- Pca2_1 Hf0.5Zr0.5O2(001) ferroelectric capacitor with CoSi2(110) top and bottom electrodes in short circuit, 8 cation planes thick, ordered alloy, fluorite-type CoSi2 strained to fit the film, abrupt single-domain model, polarization counted from cubic fluorite, at the interface that the polarization points away from: r²SCAN+rVV10 (remark: not checked against measurements) number of contacts per unit area between film O and electrode Si atoms 8.8 per nm², shortest O(film)–Si(electrode) distance 1.68 Å, mean separation of film O and electrode Si atoms in contact across the interface 1.72 Å, number of contacts per unit area between film O and electrode Co atoms 5.0 per nm², shortest O(film)–Co(electrode) distance 1.99 Å, mean separation of film O and electrode Co atoms in contact across the interface 2.09 Å